Calculations on Mg3Zn5Pt4O16 (Cm) (start: r²SCAN) with GW (G0W0 from r²SCAN) yield a calculated band gap of 3.06 eV.
Calculations on kesterite Ag₂ZnSiS₄ (face: (0 0 1)) with r²SCAN+rVV10 yield a surface energy of the lowest termination of (001) of 0.59 J/m² and a work function of the lowest termination of (001) of 5.97 eV.
With r²SCAN+U, we obtain for monoclinic Ti₅O₆ (Cm, no. 8) a calculated least direct gap of 0.70 eV.
Calculations on tetragonal RbGaTe₂ (I4/mcm, no. 140) with r²SCAN+rVV10 yield a bulk modulus of 22 GPa.
Calculations on a (10-11) slab of trigonal Co₅Rh₆Ge (P-3m1, no. 164) with r²SCAN yield a surface energy of 2.01 J/m².
Calculations on NaHf2Al3C3Sb2 (P63/mmc) with r²SCAN yield a formation energy of -0.38 eV per atom.
Calculations on trigonal LiCuGa₂O₄ (P-3m1, no. 164) with r²SCAN yield a density of 5.79 g/cm³, an energy above competing phases of 26 meV/atom and a cohesive energy of 4.66 eV/atom.
Calculations on trigonal Lu₂BiO₂ (P-3m1, no. 164) with r²SCAN+rVV10 yield a density of 10.86 g/cm³, an energy above competing phases of 92 meV/atom, a cohesive energy of 6.31 eV/atom and a states at Fermi level of 0.22 per eV per atom.
With r²SCAN, we obtain for the (150) surface of Sc4Os3In (Cmmm) (remark: perhaps lowered by a distortion) a surface energy of 1.98 J/m².
With r²SCAN+rVV10, we obtain for monoclinic Nb₂O₅ (C2/m, no. 12) a bulk modulus of 66 GPa.
Calculations on rhombohedral KSc₂B₂O₂ (R-3m, no. 166) with r²SCAN+rVV10, with faces that a learned potential relaxed and DFT didn't yield a formation energy of a 5 nm particle, from slabs that a learned potential relaxed and DFT didn't of -1.951 eV per atom.
Calculations on triclinic GaAlAs₂O₈ (P-1, no. 2) with r²SCAN+rVV10 yield a bulk modulus of 246 GPa.
Calculations on rhombohedral Ba₃Sr₃Lu₂Ir₂O₁₂ (R32, no. 155) with r²SCAN yield a calculated band gap of 2.60 eV.
With r²SCAN+rVV10, we obtain for orthorhombic GaAlN₂ (Pna2₁, no. 33) a magnetic moment of 0.00 μB per atom.
With HSE06, we obtain for orthorhombic CdB₂O₄ (Pccn, no. 56) a formation energy of -2.16 eV per atom.
With r²SCAN, we obtain for triclinic Ga₂₀Nb₄PO₃₉N (P1, no. 1) a formation energy of -2.14 eV per atom.
With r²SCAN, we obtain for the (212) surface of Fe2PdCu (P4mm) a surface energy of 2.01 J/m².
Calculations on a (10-12) slab of hexagonal MgHf₃N₄ (P6₃/mmc, no. 194) with r²SCAN yield a surface energy of 1.99 J/m².
With r²SCAN, we obtain for V3WC3 (I-43m) a shear modulus of 181 GPa and a Young's modulus of 444 GPa.
Calculations on rhombohedral Na₂HfO₃ (R-3, no. 148) with r²SCAN+rVV10 yield a magnetic moment of 0.00 μB per atom.
Calculations on orthorhombic CsMgPO₄ (Pnma, no. 62) with HSE06 yield a formation energy of -2.62 eV per atom.
With r²SCAN+rVV10, we obtain for the (102) surface of TaIr2AlSb2 (I-42d) a surface energy of 1.76 J/m².
Calculations on cubic RbKTa₂O₆ (Fm-3m, no. 225) with HSE06 yield a calculated least direct gap of 3.52 eV and a calculated band gap with spin-orbit coupling of 3.38 eV.
Calculations on a (110) slab of cubic Ni₂In₂O₇ (Fd-3m, no. 227) (spin-unpolarized) with r²SCAN yield a surface energy of 1.60 J/m².